First-principles data

Crystal & Symmetry & System & Functional & Remark & CQ(⁹¹Zr) [MHz] & Spin density integrated over the atom's Voronoi cell [electrons] \\
\hline
monoclinic ZrO₂ & P2₁/c & C substitutional on O adjacent to a Ge substitutional on Zr, charge +1, spin 1/2, on the O site with 4 Zr at a mean 2.21 Å, about C1 symmetry, nucleus: Zr with 7 O at 2.02 to 2.33 Å, 3.24 Å from the atom with the most spin & PBEsol on HSE06 geometries & this charge is never the stable one & -37.8 & 0.013 \\